Crystal & Symmetry & System & Method & Remark & Formation energy [eV] \\
\hline
W2SSe3 & #156 & neutral Se antisite on the W site (next to 6 Se), 24-atom simulation cell, with respect to the elemental phases & MACE-MPA-0 (machine-learned potential) & doubtful: it includes the strain energy of another functional's geometry & 4.43 \\